DFT results

Formula  Case  Functional  Remark  Result
CH3CHC(C)O(ads) → CH2CHC(C)O(ads) + H(ads) on the Ru(10-15) surface  -  harmonic transition-state theory on RPBE//rev-vdW-DF2  -  base-10 logarithm of the forward reaction rate constant in s⁻¹ at 200 °C 7.1; base-10 logarithm of the forward reaction rate constant in s⁻¹ at 300 °C 8.1; base-10 logarithm of the forward reaction rate constant in s⁻¹ at 400 °C 8.8; log10(k_rev/s⁻¹) at 300 °C, per site at unit coverages 6.6
CH2C(C)O* + O* → CHC(C)O* + OH* on Mo(321)  -  harmonic transition-state theory on r2SCAN+rVV10//rev-vdW-DF2  the same calculation in rev-vdW-DF2 missed its lab check on barriers  log10 of the forward rate constant in site⁻¹ s⁻¹ at 200 °C and unit coverages -0.1; log10 of the forward rate constant in site⁻¹ s⁻¹ at 300 °C and unit coverages 2.1; log10 of the forward rate constant in site⁻¹ s⁻¹ at 400 °C and unit coverages 3.7; log10(k_rev/s⁻¹) at 300 °C, per site at unit coverages 4.3
the reaction NiCp2* + H* → Ni(Cp)* + CpH* on Ni/Si-terminated NiSi(111)  -  harmonic transition-state theory on optB88-vdW//rev-vdW-DF2  the same calculation in rev-vdW-DF2 missed its lab check on barriers; the surface itself rearranges; the saddle is only one stage's, and another may be higher; DFT didn't follow the whole path  log10 of the forward rate constant in site⁻¹ s⁻¹ at 200 °C and unit coverages -6.1; log10 of the forward rate constant in site⁻¹ s⁻¹ at 300 °C and unit coverages -2.8; log10 of the forward rate constant in site⁻¹ s⁻¹ at 400 °C and unit coverages -0.5; log10(k_rev/s⁻¹) at 300 °C, per site at unit coverages -20.2
reaction Rh(Me-amd)(CO)2* → Rh(Me-amd)(CO)* + CO* on Al/Rh-terminated RhAl(110)  Me-amd: N,N'-dimethylacetamidinate  harmonic transition-state theory on r2SCAN+rVV10//rev-vdW-DF2  the same calculation in rev-vdW-DF2 missed its lab check on barriers  base-10 logarithm of the forward reaction rate constant in s⁻¹ at 200 °C 8.3; base-10 logarithm of the forward reaction rate constant in s⁻¹ at 300 °C 9.3; base-10 logarithm of the forward reaction rate constant in s⁻¹ at 400 °C 9.9; log10(k_rev/s⁻¹) at 300 °C, per site at unit coverages 2.2; reactive sticking coefficient at 300 °C (log10) 0.0
CH3CHCHCH2(ads) → CH2CHCHCH2(ads) + H(ads) on the Ir(211) surface  -  harmonic transition-state theory on optB88-vdW//rev-vdW-DF2  the same calculation in rev-vdW-DF2 missed its lab check on barriers  base-10 logarithm of the forward reaction rate constant in s⁻¹ at 200 °C 9.0; base-10 logarithm of the forward reaction rate constant in s⁻¹ at 300 °C 9.7; base-10 logarithm of the forward reaction rate constant in s⁻¹ at 400 °C 10.1; log10(k_rev/s⁻¹) at 300 °C, per site at unit coverages 4.2
reaction SiCl* + H* → HCl* + Si* on Si-terminated tetragonal MoSi2(112)  -  harmonic transition-state theory on rev-vdW-DF2  this method missed its lab check on barriers; the surface itself rearranges  log10 of the forward rate constant in site⁻¹ s⁻¹ at 200 °C and unit coverages -1.8; log10 of the forward rate constant in site⁻¹ s⁻¹ at 300 °C and unit coverages 0.8; log10 of the forward rate constant in site⁻¹ s⁻¹ at 400 °C and unit coverages 2.7; log10(k_rev/s⁻¹) at 300 °C, per site at unit coverages 9.5
reaction cyclo[CH2CH2CH2CHCHCH]* → chd* + H* on N/Ti-terminated TiN(100)  chd: 1,3-cyclohexadiene  harmonic transition-state theory on RPBE//rev-vdW-DF2  -  base-10 logarithm of the forward reaction rate constant in s⁻¹ at 200 °C 1.4; base-10 logarithm of the forward reaction rate constant in s⁻¹ at 300 °C 3.5; base-10 logarithm of the forward reaction rate constant in s⁻¹ at 400 °C 5.0; log10(k_rev/s⁻¹) at 300 °C, per site at unit coverages 11.5
Al(CH3CH(CH2)CH3)F2* → Al(CH3CH(CH2)CH3)F* + F* on the Al/Ir-terminated IrAl(110) surface  -  harmonic transition-state theory on RPBE//rev-vdW-DF2  -  base-10 logarithm of the forward reaction rate constant in s⁻¹ at 200 °C 6.4; base-10 logarithm of the forward reaction rate constant in s⁻¹ at 300 °C 7.6; base-10 logarithm of the forward reaction rate constant in s⁻¹ at 400 °C 8.5; log10(k_rev/s⁻¹) at 300 °C, per site at unit coverages 12.0; reactive sticking coefficient at 300 °C (log10) -1.0
surface reaction Al(C2H5)F2_ads → AlF2_ads + C2H5_ads on RuAl(100), Al termination  -  harmonic transition-state theory on r2SCAN+rVV10//rev-vdW-DF2  the same calculation in rev-vdW-DF2 missed its lab check on barriers  base-10 logarithm of the forward reaction rate constant in s⁻¹ at 200 °C -3.9; base-10 logarithm of the forward reaction rate constant in s⁻¹ at 300 °C -0.9; base-10 logarithm of the forward reaction rate constant in s⁻¹ at 400 °C 1.2; log10(k_rev/s⁻¹) at 300 °C, per site at unit coverages 8.4; reactive sticking coefficient at 300 °C (log10) 0.0
dissociation of adsorbed AlClI2 into AlI2* and Cl* on Al-terminated Al3Ti(110)  -  harmonic transition-state theory on rev-vdW-DF2  this method missed its lab check on barriers  base-10 logarithm of the forward reaction rate constant in s⁻¹ at 200 °C 10.9; base-10 logarithm of the forward reaction rate constant in s⁻¹ at 300 °C 11.2; base-10 logarithm of the forward reaction rate constant in s⁻¹ at 400 °C 11.4; log10(k_rev/s⁻¹) at 300 °C, per site at unit coverages 11.9; reactive sticking coefficient at 300 °C (log10) 0.0
CH3CH2CHC* → CH3CHCHC* + H* on C49 TiSi2(021) (Si-terminated, a < c < b setting)  -  harmonic transition-state theory on rev-vdW-DF2  this method missed its lab check on barriers  base-10 logarithm of the forward reaction rate constant in s⁻¹ at 200 °C 5.3; base-10 logarithm of the forward reaction rate constant in s⁻¹ at 300 °C 6.7; base-10 logarithm of the forward reaction rate constant in s⁻¹ at 400 °C 7.7; log10(k_rev/s⁻¹) at 300 °C, per site at unit coverages 4.4
the reaction Rh(C2H4)2(acac)* + O* → Rh(CH3C(O)CHC(CH2)O)(C2H4)2* + OH* on Rh(111)  acac: acetylacetonate  harmonic transition-state theory on rev-vdW-DF2  this method missed its lab check on barriers  log10 of the forward rate constant in site⁻¹ s⁻¹ at 200 °C and unit coverages 2.9; log10 of the forward rate constant in site⁻¹ s⁻¹ at 300 °C and unit coverages 4.7; log10 of the forward rate constant in site⁻¹ s⁻¹ at 400 °C and unit coverages 5.9; log10(k_rev/s⁻¹) at 300 °C, per site at unit coverages 2.7
the reaction Al(C2H5)I2* → AlI2* + C2H5* on Al/Sc-terminated Al3Sc(111)  -  harmonic transition-state theory on optB88-vdW//rev-vdW-DF2  the same calculation in rev-vdW-DF2 missed its lab check on barriers  base-10 logarithm of the forward reaction rate constant in s⁻¹ at 200 °C 0.7; base-10 logarithm of the forward reaction rate constant in s⁻¹ at 300 °C 2.7; base-10 logarithm of the forward reaction rate constant in s⁻¹ at 400 °C 4.2; log10(k_rev/s⁻¹) at 300 °C, per site at unit coverages 7.5; reactive sticking coefficient at 300 °C (log10) 0.0
CCCC* dissociation into CCC* and C* on the Si-terminated IrSi(011) surface (lattice parameters b < a < c)  -  harmonic transition-state theory on r2SCAN+rVV10//rev-vdW-DF2  the same calculation in rev-vdW-DF2 missed its lab check on barriers; the barrier may be too low, as DFT didn't follow the whole path  base-10 logarithm of the forward reaction rate constant in s⁻¹ at 200 °C -7.2; base-10 logarithm of the forward reaction rate constant in s⁻¹ at 300 °C -3.8; base-10 logarithm of the forward reaction rate constant in s⁻¹ at 400 °C -1.4; log10(k_rev/s⁻¹) at 300 °C, per site at unit coverages 4.8
surface reaction SiH3F* → SiH2F* + H* on the Ni-terminated δ-Ni2Si(100) surface (axes b < a < c)  -  harmonic transition-state theory on r2SCAN+rVV10//rev-vdW-DF2  the same calculation in rev-vdW-DF2 missed its lab check on barriers; it probably has a faster way to split  base-10 logarithm of the forward reaction rate constant in s⁻¹ at 200 °C 11.1; base-10 logarithm of the forward reaction rate constant in s⁻¹ at 300 °C 11.5; base-10 logarithm of the forward reaction rate constant in s⁻¹ at 400 °C 11.8; log10(k_rev/s⁻¹) at 300 °C, per site at unit coverages 7.4; reactive sticking coefficient at 300 °C (log10) 0.0
elementary step Al(CH2CHCH2)(CH3)2* → Al(CH3)2* + CH2CHCH2* on CoAl(110) with mixed Al/Co termination  -  harmonic transition-state theory on RPBE//rev-vdW-DF2  a bond is so stretched that an adsorbate may be little more than its pieces; only an estimate, as no saddle converged  base-10 logarithm of the forward reaction rate constant in s⁻¹ at 200 °C 13.0; base-10 logarithm of the forward reaction rate constant in s⁻¹ at 300 °C 13.1; base-10 logarithm of the forward reaction rate constant in s⁻¹ at 400 °C 13.1